{"formula": "5-layer stack of GaS in AbbA CaaC AbbA CaaC AbbA stacking", "case": "sites labeled bottom to top, uppercase for anions and lowercase for cations", "xc": "r2SCAN+rVV10", "remark": "not checked against measurements", "average electrostatic potential at the atoms of layer 2 relative to those of layer 1 (layers numbered from the bottom) [mV]": 16.9, "upward e⁻ transfer (layer 1 → layer 2) [×10¹² cm⁻²]": -0.54, "average electrostatic potential at the atoms of layer 3 relative to those of layer 2 (layers numbered from the bottom) [mV]": -10.8, "upward e⁻ transfer (layer 2 → layer 3) [×10¹² cm⁻²]": 0.54, "average electrostatic potential at the atoms of layer 4 relative to those of layer 3 (layers numbered from the bottom) [mV]": 10.8, "upward e⁻ transfer (layer 3 → layer 4) [×10¹² cm⁻²]": -0.54}
{"formula": "stack of α-In2Se3-type Ga2Se3 (fourfold side up), α-In2Se3-type Ga2Se3 (fourfold side down) and α-In2Se3-type Ga2Se3 (fourfold side down) (bottom to top) in AcBbA BcCaB CaAbC stacking", "case": "sites labeled bottom to top, uppercase for anions and lowercase for cations", "xc": "rev-vdW-DF2", "remark": "not checked against measurements; rough, as the gap is nearly or fully closed", "average electrostatic potential at the atoms of layer 2 relative to those of layer 1 (layers numbered from the bottom) [mV]": 87.6, "average electrostatic potential at the atoms of layer 3 relative to those of layer 2 (layers numbered from the bottom) [mV]": -808.7}
{"formula": "a 5-layer stack of WS2 in AbA BcB AbA BaB AbA stacking", "case": "sites lettered from the bottom, anions in capitals", "xc": "HSE06 on r2SCAN+rVV10 geometries", "remark": "not checked against measurements", "average electrostatic potential at the atoms of layer 2 relative to those of layer 1 (layers numbered from the bottom) [mV]": -41.5, "average electrostatic potential at the atoms of layer 3 relative to those of layer 2 (layers numbered from the bottom) [mV]": 48.9, "average electrostatic potential at the atoms of layer 4 relative to those of layer 3 (layers numbered from the bottom) [mV]": -0.4, "average electrostatic potential at the atoms of layer 5 relative to those of layer 4 (layers numbered from the bottom) [mV]": -6.2}
{"formula": "a 4-layer stack of BN in Ab Bc Cb Bc stacking", "case": "sites lettered from the bottom, anions in capitals", "xc": "rev-vdW-DF2", "remark": "not checked against measurements", "average electrostatic potential at the atoms of layer 2 relative to those of layer 1 (layers numbered from the bottom) [mV]": 160.8, "average electrostatic potential at the atoms of layer 3 relative to those of layer 2 (layers numbered from the bottom) [mV]": 4.5, "average electrostatic potential at the atoms of layer 4 relative to those of layer 3 (layers numbered from the bottom) [mV]": -28.2}
{"formula": "5-layer stack of WSe2 in AbA BcB CbC BaB AbA stacking", "case": "sites labeled bottom to top, uppercase for anions and lowercase for cations", "xc": "optB86b-vdW", "remark": "not checked against measurements", "average electrostatic potential at the atoms of layer 2 relative to those of layer 1 (layers numbered from the bottom) [mV]": -40.3, "average electrostatic potential at the atoms of layer 3 relative to those of layer 2 (layers numbered from the bottom) [mV]": -1.6, "average electrostatic potential at the atoms of layer 4 relative to those of layer 3 (layers numbered from the bottom) [mV]": -49.2, "average electrostatic potential at the atoms of layer 5 relative to those of layer 4 (layers numbered from the bottom) [mV]": -9.8}
{"formula": "5-layer stack of MoS2 in AbA BaB CbC BaB AbA stacking", "case": "sites labeled bottom to top, uppercase for anions and lowercase for cations", "xc": "HSE06 on r2SCAN+rVV10 geometries", "remark": "not checked against measurements", "average electrostatic potential at the atoms of layer 2 relative to those of layer 1 (layers numbered from the bottom) [mV]": 7.5, "average electrostatic potential at the atoms of layer 3 relative to those of layer 2 (layers numbered from the bottom) [mV]": 51.5, "average electrostatic potential at the atoms of layer 4 relative to those of layer 3 (layers numbered from the bottom) [mV]": -51.5, "average electrostatic potential at the atoms of layer 5 relative to those of layer 4 (layers numbered from the bottom) [mV]": -7.5}
{"formula": "AbA-BcB-CbC-BcB-stacked 4-layer MoSe2", "case": "sites labeled bottom to top, uppercase for anions and lowercase for cations", "xc": "HSE06 on r2SCAN+rVV10 geometries", "remark": "not checked against measurements", "average electrostatic potential at the atoms of layer 2 relative to those of layer 1 (layers numbered from the bottom) [mV]": -38.2, "average electrostatic potential at the atoms of layer 3 relative to those of layer 2 (layers numbered from the bottom) [mV]": -1.2, "average electrostatic potential at the atoms of layer 4 relative to those of layer 3 (layers numbered from the bottom) [mV]": -7.7}
{"formula": "a 3-layer stack of H-MoTe2 in AbA BcB AbA stacking", "case": "sites lettered from the bottom, anions in capitals", "xc": "DFT-LDA", "remark": "not checked against measurements", "average electrostatic potential at the atoms of layer 2 relative to those of layer 1 (layers numbered from the bottom) [mV]": -48.3, "average electrostatic potential at the atoms of layer 3 relative to those of layer 2 (layers numbered from the bottom) [mV]": 48.3}
{"formula": "a 3-layer stack of GaSe in AbbA BccB AbbA stacking", "case": "sites lettered from the bottom, anions in capitals", "xc": "HSE06 on r2SCAN+rVV10 geometries", "remark": "not checked against measurements", "average electrostatic potential at the atoms of layer 2 relative to those of layer 1 (layers numbered from the bottom) [mV]": -8.1, "average electrostatic potential at the atoms of layer 3 relative to those of layer 2 (layers numbered from the bottom) [mV]": 8.1}
{"formula": "a stack of α-In2Se3 (fourfold side down), α-In2Se3 (fourfold side down) and α-In2Se3 (fourfold side up) (bottom to top) in AbBcA CaAbC BaCcB stacking", "case": "sites lettered from the bottom, anions in capitals", "xc": "rev-vdW-DF2 with spin-orbit coupling", "remark": "not checked against measurements; rough, as the gap is nearly or fully closed", "average electrostatic potential at the atoms of layer 2 relative to those of layer 1 (layers numbered from the bottom) [mV]": -762.4, "average electrostatic potential at the atoms of layer 3 relative to those of layer 2 (layers numbered from the bottom) [mV]": 60.2}
{"formula": "4-layer stack of InSe in AbbA CaaC AccA CbbC stacking", "case": "sites labeled bottom to top, uppercase for anions and lowercase for cations", "xc": "r2SCAN+rVV10", "remark": "not checked against measurements", "average electrostatic potential at the atoms of layer 2 relative to those of layer 1 (layers numbered from the bottom) [mV]": 15.3, "upward e⁻ transfer (layer 1 → layer 2) [×10¹² cm⁻²]": -0.43, "average electrostatic potential at the atoms of layer 3 relative to those of layer 2 (layers numbered from the bottom) [mV]": 0.0, "upward e⁻ transfer (layer 2 → layer 3) [×10¹² cm⁻²]": 0.00, "average electrostatic potential at the atoms of layer 4 relative to those of layer 3 (layers numbered from the bottom) [mV]": -15.2, "upward e⁻ transfer (layer 3 → layer 4) [×10¹² cm⁻²]": 0.43}
{"formula": "a 3-layer stack of WSi2N4 in AbBcBbA BaAcAaB AbBcBbA stacking", "case": "sites lettered from the bottom, anions in capitals", "xc": "HSE06 on r2SCAN+rVV10 geometries", "remark": "not checked against measurements", "average electrostatic potential at the atoms of layer 2 relative to those of layer 1 (layers numbered from the bottom) [mV]": 5.9, "average electrostatic potential at the atoms of layer 3 relative to those of layer 2 (layers numbered from the bottom) [mV]": -5.9}